First-principles data

Calculations on Al8AgCuNi2Pt4 [Imm2] with DFT (PBE) yield a mean Ag–neighbor distance (14 nearest neighbors) of 2.849 Å.